Cs2Pb2Cl3IBr2 (Pmm2, no. 25), +2% biaxial strain parallel to (001) by DFT (PBEsol) => theoretical electronic band gap 1.51 eV
RbNb2O5 (Cmmm) by PET-MAD-S 1.6 (machine-learned potential) => atomic volume 12.8 A^3/atom
WMoC (Pnc2), +3% uniaxial strain along [100] by MACE-MPA-0 (machine-learned potential) => E_strain 11.36 meV atom⁻¹, σ (uniaxial, tension positive) 9.549 GPa
RbNbF3 (Pm-3m, no. 221), +1.2% uniaxial deformation along [110] by CHGNet 0.3.0 (machine-learned potential) => E_strain 0.332 meV atom⁻¹, σ (uniaxial, tension positive) 0.450 GPa
SnBiSbS4 (R3m) by r²SCAN+rVV10 => E_f -0.21 eV/atom
Na2H2AsCl (Pm, no. 6) by PET-OMat-S (machine-learned potential) => lowest optical-branch frequency at the BZ center (negative for an imaginary mode) -1971 1/cm
HfGeSiS6 (P2, no. 3) by DFT (PBE) (remark: doubtful) => m_h* (harmonic average over directions) 1.274 m_e
RuNiAl2 (P4/mmm, no. 123) by MACE-MPA-0 (machine-learned potential) => E_f -0.70 eV/atom
cubic CsCaBr3 by DFT (r2SCAN) (remark: doubtful) => m_h* (harmonic average over directions) 1.393 m_e
hexagonal InGaO3 (P63/mmc), on the lattice of LuGaO3 by RPBE => m_h* (harmonic average over directions) 1.485 m_e
K2Te (Fm-3m, no. 225), +2.25% shear, axes [001] and [110] by r²SCAN+D3(BJ) => theoretical minimum direct energy gap 2.921 eV
Sc2Nb2AuAg (P1, no. 1), P1 ordering by PET-OMat-S (machine-learned potential) => atomic volume 19.5 A^3/atom